Simulation summary

Calculations on ZnMn$_3$Te$_4$ (No. 215) with r²SCAN+rVV10 yield a net moment of 0.00 μB per atom.
With DFT-HSE06, we obtain for AgMg$_2$InSe$_4$ (No. 8) a calculated least direct gap of 1.14 eV and a calculated band gap with spin-orbit coupling of 1.12 eV.
Calculations on UZrN$_2$ (No. 166) with r²SCAN+rVV10 yield a surface energy of the lowest termination of the easiest face of 1.89 J/m² and a work function of the lowest termination of the easiest face of 2.48 eV.
With derived from a search for surface states (r²SCAN+rVV10), we obtain for MgGa$_2$SiN$_4$ (No. 31) (remark: may differ on a face or cut of like energy) a share of the crystal's semilocal gap that the face keeps of 79 %.
With r²SCAN+rVV10, we obtain for interstitial P in Hg2CdTe3 (Cc) a binding energy of one added P atom of -2.21 eV.
With DFT-r2SCAN, we obtain for a (21$\bar{3}$0)-oriented Fe$_3$GaSi$_2$ surface (No. 191) a surface energy of 2.06 J/m².
Calculations on a (001)-oriented Cu$_2$Te surface (No. 12) with RPBE yield an adsorption energy of O by RPBE of 2.619 eV, an adsorption energy of OOH by RPBE of 4.57 eV and an adsorption energy of O less that of OOH by RPBE of -1.95 eV.
Calculations on a (40$\bar{3}$)-oriented V$_5$Se$_4$ surface (No. 12) with DFT-r2SCAN yield a surface energy of 0.51 J/m².
With DFT-r2SCAN, we obtain for a (301)-oriented CaCu$_9$Si$_2$ surface (No. 141) a surface energy of 1.54 J/m².
Calculations on Bi16GaSn15O56 (P-1) with DFT-r2SCAN (remark: the magnetic order is undecided) yield a largest atomic moment of 0.11 μB, a magnetisation of 0.01 T and a size of the spin polarisation at Fermi level of 98 %.
Calculations on a (102)-oriented Ag$_2$HgSiTe$_4$ surface (No. 121) with DFT-r2SCAN (remark: on (102), C next to Si, H to Te) yield an energy of CH4's fragments side by side in r2SCAN of -0.08 eV.
With DFT-r2SCAN, we obtain for the point defect O$_{\mathrm{i}}$ in Ta$_3$Ru$_5$B$_2$ (No. 127) a binding energy of one added O atom of 0.60 eV, a volume that one added O atom takes up of 8.1 Å³ and a change of the cell's net moment with one O atom added of 0.00 μB.
With DFT-r2SCAN, we obtain for Ta2BeB (P21/m) a calculated band gap of 0.00 eV.
Calculations on AlZr$_8$Ge$_7$O$_{32}$ (No. 82) with DFT-HSE06 yield a density of 5.92 g/cm³ and an energy above competing phases of 48 meV/atom.
With DFT-r2SCAN, we obtain for a (10$\bar{1}$)-oriented Na$_3$BiO$_4$ surface (No. 13) a surface energy of 0.62 J/m².
Calculations on a (110)-oriented NbSeBr$_3$ surface (No. 13) (slab: large) with the study of adsorption in HSE06+D4 (starting from r²SCAN+rVV10's structures) yield an adsorption energy of H by HSE06+D4 of 1.18 eV.
Calculations on ZnInAsSe (No. 31) with DFT-r2SCAN yield a volume of 25.6 Å³ per atom.
Calculations on a (10$\bar{1}$)-oriented Pd$_9$Te$_4$ surface (No. 14) with DFT-r2SCAN yield a work function of 4.78 eV.
With DFT-r2SCAN, we obtain for a (112)-oriented Hf$_2$Ni$_2$Si$_3$ surface (No. 63) (without spin polarization) a work function of 4.31 eV.
Calculations on RbEuAsSe3 (P21/c) with DFT-HSE06 yield a calculated band gap of 1.77 eV.
With a learned potential, harmonic, on a structure that the potential relaxed and DFT didn't, we obtain for ordered HgTe$_{0.8}$Se$_{0.2}$ (No. 82) a lowest optical phonon at Γ (negative if imaginary) by a learned potential of 19 cm⁻¹, a highest phonon at Γ without the LO shift by a learned potential of 169 cm⁻¹, a lowest phonon among the waves that double the cell (negative if imaginary) by a learned potential of 8 cm⁻¹, a most imaginary phonon (negative, or 0 if there is none) by a learned potential of 0 cm⁻¹, a top of the phonon spectrum by a learned potential of 173 cm⁻¹ and a mean phonon frequency by a learned potential of 92 cm⁻¹.
With r²SCAN+rVV10, we obtain for KTlGeTe$_5$ (No. 140) a net moment of 0.00 μB per atom.
Calculations on 2H-WSe2 (P63/mmc) with r²SCAN+D4 yield an exfoliation energy of 20.7 meV/Å², a depth of a free layer's highest filled level below the vacuum's of 5.315 eV, a net moment of a free layer of 0 μB per nm², a calculated excess of a free layer's least direct gap over its band gap of 0.00 eV and a calculated excess of a free layer's band gap over the crystal's of 0.52 eV.
With DFT-r2SCAN, we obtain for Mg14AlBi (P-6m2) a density of 2.66 g/cm³, an energy above competing phases of 47 meV/atom, a cohesive energy of 1.87 eV/atom and a states at Fermi level of 0.35 per eV per atom.